Computed values

transition-state theory on r²SCAN+rVV10 predicts that H2 adsorbed on a full inhibitor layer of butanoic acid (bound by nPrCOOH → C4H7O2* + ½ H2; 5.6 per nm²) on clean TiN(100) surface (1.78 nm² cell, gas at 10 Pa) (remark: this method missed its lab check on layers' densities and losses) has a log10 of the equilibrium fractional coverage by the intact molecule at 250 °C, ignoring reactions of -7.2. rev-vdW-DF2//r²SCAN+rVV10 predicts that tricarbonyl(trimethylenemethane)ruthenium adsorbed on a full inhibitor layer of phenylphosphonic acid (bound by PhPO3H2 → PC6H6O3* + ½ H2; 1.9 per nm²) on bare Ru(0001) (1.57 nm² cell) (remark: not checked against measurements) has a non-dissociative adsorption energy (negative if bound) of -0.55 eV. transition-state theory on r²SCAN+rVV10 gives (cyclopentadienyl)tris(dimethylamido)zirconium adsorbed on a full inhibitor layer of butanethiol (bound by BuSH + OH* → C4H9S* + H2O; 3.3 per nm²), less one molecule per cell, on non-crystalline HfO2 with 6.7 surface OH groups per square nanometer (1.19 nm² cell, gas at 10 Pa) (remark: not checked against measurements; one patch of a glass that a learned potential made; with estimated vibrations) a log10 of the equilibrium fractional coverage by the intact molecule at 250 °C, ignoring reactions of -6.2. transition-state theory on rev-vdW-DF2//r²SCAN+rVV10 predicts that bis(N,N'-diisopropylacetamidinato)manganese adsorbed on amorphous SiO2 with 4.1 OH per nm² (1.45 nm² cell) (remark: not checked against measurements; one patch of a glass that a learned potential made; the slab has a lower form) has an Arrhenius E_des for intact molecular desorption at 250 °C of 1.52 eV, a log10 k_des (k_des in s⁻¹) for desorption of the intact molecule at 150 °C of 3.5, a log10 k_des (k_des in s⁻¹) for desorption of the intact molecule at 250 °C of 7.0, a log10 k_des (k_des in s⁻¹) for desorption of the intact molecule at 350 °C of 9.3 and a log10 k_des (k_des in s⁻¹) for desorption of the intact molecule at 450 °C of 11.0. r²SCAN+rVV10 gives the reaction Ru(dmpd)2 → C14H21Ru* + H* (by C-H scission; Ru(dmpd)2 = bis(2,4-dimethylpentadienyl)ruthenium) at a full inhibitor layer of butanethiol (bound by BuSH → C4H9S* + ½ H2; 6.1 per nm²), less one molecule per cell, on clean Cu(111) surface (1.48 nm² cell) (remark: not checked against measurements; a higher saddle may lie on the way; a surface atom is drawn up, over an unknown barrier; an unconfirmed saddle) an apparent barrier (transition state vs. separated reactants) of 3.29 eV, an activation barrier relative to the adsorbed state of 3.92 eV and a ΔETS, inhibited minus uninhibited surface, each at its best site of 3.29 eV. transition-state theory on rev-vdW-DF2//r²SCAN+rVV10 gives (tert-butylimido)tris(dimethylamido)tantalum adsorbed on a full inhibitor layer of aniline (bound by aniline → C6H6N* + ½ H2; 2.7 per nm²), less one molecule per cell, on clean W(110) surface (1.48 nm² cell) (remark: not checked against measurements; its electronic state is in doubt; with estimated vibrations) an Arrhenius E_des for intact molecular desorption at 250 °C of 0.90 eV, a log10 k_des (k_des in s⁻¹) for desorption of the intact molecule at 150 °C of 9.0, a log10 k_des (k_des in s⁻¹) for desorption of the intact molecule at 250 °C of 11.1 and a log10 k_des (k_des in s⁻¹) for desorption of the intact molecule at 350 °C of 12.5.